| Formula | Symmetry | Case | Method | Result |
|---|---|---|---|---|
| AuTl2 | I4/mcm | (101) surface, 4.4 Å film | DFT-PBEsol | mean nearest-neighbor separation 2.788 Å; slab thickness between the outermost nuclei 3.932 Å; min. internuclear distance 2.692 Å |
| lithium indium silver oxide (LiInAg6O4) | R-3m | - | DFT-r2SCAN | hole effective mass (harmonic mean over directions) 0.753 m_0; elastic tensor component C11 79.30 GPa; elastic tensor component C12 78.91 GPa; elastic tensor component C13 66.56 GPa; elastic tensor component C33 66.59 GPa; elastic tensor component C44 3.67 GPa |